Simulation summary

rev-vdW-DF2 gives the reaction RuH2(PF3)3* → RuH2(PF3)2* + PF3* on Ru/Si-terminated CsCl-type RuSi(110) (remark: this method missed its lab check) an activation barrier relative to the adsorbed reactant of 0.68 eV.
r2SCAN+rVV10//rev-vdW-DF2 predicts that dissociation of adsorbed RhCl(CO) into adsorbed Rh(CO) and an adsorbed Cl atom on Si-terminated MnP-type RhSi(011) (axes b < a < c) (remark: the same calculation in rev-vdW-DF2 missed its lab check) has an activation barrier relative to the adsorbed reactant of 0.43 eV.